First-principles data

Formula & Case & Functional & Remark & E$_{FS}$^seg, bulk WSi$_2$ substitutional site to WSi$_2$ fracture surface (negative if bound) [eV] \\
\hline
substitutional Sb on Si sites at the WSi$_2$(110)/TiN(111) interface (tetragonal WSi$_2$, Ti-terminated TiN) & solute coverage 1 atom per 0.71 nm², 4:9 coincidence cell, 0.2° rotation, TiN strained 1.2% and 0.4% & r2SCAN & not checked against measurements; an idealized interface, with no sites tried inside the TiN; the conductor would break within itself first & -3.13 \\